Computed values

With GGA-PBEsol, we obtain for hexagonal Co<sub>7</sub>AuIn<sub>4</sub> [P-6m2, No. 187] a reflectance at 589 nm of 56.78 %, a refractive index at 589 nm of 2.379, an extinction coefficient at 589 nm of 3.256, a refractive index at 193 nm of 1.425 and an extinction coefficient at 193 nm of 2.278.
With r²SCAN, we obtain for Hf3Mn2Ag [P4/mmm] a reflectance at 589 nm of 49.98 %, a refractive index at 589 nm of 3.983, an extinction coefficient at 589 nm of 2.650 and a refractive index at 193 nm of 1.508.
Calculations on tetragonal SrAu<sub>5</sub>Zn [I-4m2, No. 119] with r²SCAN yield a reflectance at 589 nm of 68.48 %, a refractive index at 589 nm of 2.019, an extinction coefficient at 589 nm of 4.063 and an extinction coefficient at 193 nm of 1.494.
Calculations on orthorhombic MgV<sub>2</sub>O<sub>5</sub> [Cmcm, No. 63] with GGA-PBEsol yield a reflectance at 589 nm of 14.77 %, a refractive index at 589 nm of 2.247, an extinction coefficient at 589 nm of 0.051, a refractive index at 193 nm of 2.081 and an extinction coefficient at 193 nm of 1.415.
Calculations on tetragonal Ti<sub>6</sub>TlInN<sub>2</sub> [P4/mmm, No. 123] with r²SCAN yield a reflectance at 589 nm of 52.18 %, a refractive index at 589 nm of 4.298, a refractive index at 193 nm of 1.367 and an extinction coefficient at 193 nm of 2.342.
Calculations on A15 Mo3Si [Pm-3n] (-1.5% biaxial strain in the (001) plane) with rMS-RPBEl yield a reflectance at 589 nm of 58.42 %, a refractive index at 589 nm of 4.408, an extinction coefficient at 589 nm of 3.628, a refractive index at 193 nm of 1.861 and an extinction coefficient at 193 nm of 2.764.
With MS1, we obtain for CaHgGe [Pnma] a reflectance at 589 nm of 60.00 %, a refractive index at 193 nm of 1.026 and an extinction coefficient at 193 nm of 1.731.
Calculations on tetragonal Ti<sub>3</sub>Fe<sub>4</sub>Ga [P4/mmm, No. 123] ((001) in-plane biaxial strain of +4.5%) with GGA-PBEsol yield a reflectance at 589 nm of 59.29 % and a refractive index at 193 nm of 1.241.
Calculations on rhombohedral PdZrF<sub>6</sub> [R-3, No. 148] (pressure: 6 GPa) with GGA-PBEsol yield a reflectance at 589 nm of 5.339 %, a refractive index at 589 nm of 1.601, an extinction coefficient at 589 nm of 0.009, a refractive index at 193 nm of 1.525 and an extinction coefficient at 193 nm of 0.182.
With GGA-PBEsol, we obtain for Hf3Ta2WN6 [P3m1] (-3% uniaxial strain along [11-20]) a reflectance at 589 nm of 39.56 %, a refractive index at 589 nm of 3.106, an extinction coefficient at 589 nm of 1.922, a refractive index at 193 nm of 2.652 and an extinction coefficient at 193 nm of 1.740.
With G0W0+BSE, we obtain for Ca3ZnO4 [Amm2] a reflectance at 589 nm of 10.14 % and a refractive index at 589 nm of 1.934.
With GGA-PBEsol, we obtain for Sn5SSe4 [C2/m] (at 6 GPa) a reflectance at 589 nm of 67.34 %, a refractive index at 589 nm of 4.552, an extinction coefficient at 589 nm of 4.992, a refractive index at 193 nm of 1.080 and an extinction coefficient at 193 nm of 1.873.
Calculations on orthorhombic MgTiCdGa [Pmmm, No. 47] (-1.5% biaxial strain in (010), no Poisson relaxation) with r²SCAN yield a reflectance at 589 nm of 48.15 %, a refractive index at 589 nm of 3.311, an extinction coefficient at 589 nm of 2.638, a refractive index at 193 nm of 0.826 and an extinction coefficient at 193 nm of 2.594.
Calculations on orthorhombic Ag<sub>2</sub>GeSSe<sub>2</sub> [Cmc2<sub>1</sub>, No. 36] with rVV10 yield a reflectance at 589 nm of 32.05 %, a refractive index at 589 nm of 3.269, an extinction coefficient at 589 nm of 1.009, a refractive index at 193 nm of 2.049 and an extinction coefficient at 193 nm of 1.867.
Calculations on monoclinic BaSrO<sub>4</sub> [C2/m, No. 12] (pressure: 8 GPa) with evGW@r2SCAN yield a reflectance at 589 nm of 8.538 %, a refractive index at 589 nm of 1.826, an extinction coefficient at 589 nm of 0.000, a refractive index at 193 nm of 2.089 and an extinction coefficient at 193 nm of 0.028.
With r²SCAN, we obtain for orthorhombic Pt<sub>5</sub>Cu [Cmmm, No. 65] (fixed Pt<sub>5</sub>Au cell) a reflectance at 589 nm of 73.98 %, a refractive index at 589 nm of 2.025, an extinction coefficient at 589 nm of 4.688, a refractive index at 193 nm of 1.612 and an extinction coefficient at 193 nm of 1.467.
Calculations on rhombohedral In<sub>2</sub>Al<sub>5</sub>Sb<sub>6</sub>As [R3m, No. 160] with GGA-PBEsol yield a reflectance at 589 nm of 43.36 %, a refractive index at 589 nm of 4.512, an extinction coefficient at 589 nm of 1.218, a refractive index at 193 nm of 0.776 and an extinction coefficient at 193 nm of 2.151.
With GGA-PBEsol, we obtain for tetragonal CoNi<sub>3</sub>Ge<sub>2</sub> [P4mm, No. 99] ((001) in-plane biaxial strain of +0.8%) a reflectance at 589 nm of 57.30 %, a refractive index at 589 nm of 3.313, an extinction coefficient at 589 nm of 3.526, a refractive index at 193 nm of 1.416 and an extinction coefficient at 193 nm of 2.017.
Calculations on tetragonal Co<sub>2</sub>NiAl<sub>3</sub> [P4/mmm, No. 123] with r²SCAN yield a reflectance at 589 nm of 46.94 %, a refractive index at 589 nm of 2.486, an extinction coefficient at 589 nm of 2.567, a refractive index at 193 nm of 2.450 and an extinction coefficient at 193 nm of 2.200.
Calculations on Ge5C3 [P-4m2] with r²SCAN yield a reflectance at 589 nm of 28.93 %, a refractive index at 589 nm of 2.733, an extinction coefficient at 589 nm of 1.203, a refractive index at 193 nm of 1.474 and an extinction coefficient at 193 nm of 2.861.
With MS2, we obtain for 3R-NbS<sub>2</sub> [R3m, No. 160] (pressure: 4 GPa) a reflectance at 589 nm of 25.78 %, a refractive index at 589 nm of 3.024, an extinction coefficient at 589 nm of 0.327, a refractive index at 193 nm of 1.912 and an extinction coefficient at 193 nm of 2.337.
Calculations on orthorhombic Pb<sub>3</sub>SnSe<sub>3</sub>Te [Amm2, No. 38] ((001) in-plane biaxial strain of -1%) with r²SCAN yield a reflectance at 589 nm of 57.17 %, a refractive index at 589 nm of 5.872, an extinction coefficient at 589 nm of 2.760, a refractive index at 193 nm of 0.900 and an extinction coefficient at 193 nm of 1.372.
Calculations on Ca2OsBiO6 [R-3] (-2% biaxial strain in the (0001) plane) with GGA-PBEsol yield a reflectance at 589 nm of 21.95 %, a refractive index at 589 nm of 2.623, an extinction coefficient at 589 nm of 0.563, a refractive index at 193 nm of 1.900 and an extinction coefficient at 193 nm of 1.214.
With PBEsol+D3, we obtain for beta-tin Si [I41/amd] a reflectance at 589 nm of 71.53 %, a refractive index at 589 nm of 4.697, a refractive index at 193 nm of 0.405 and an extinction coefficient at 193 nm of 2.807. In experiments on Si (Fd-3m), the refractive index is 3.49 (median index).